Computed values

We ran DFT-r2SCAN on Fe₁₃Zn₃ (space group Pm-3m, No. 221) and found that its theoretical band gap is 0.00 eV.